{"formula": "TiSi2O6", "sg": "P-1", "xc": "r2SCAN+rVV10", "volume per atom [Å^3/atom]": 12.2}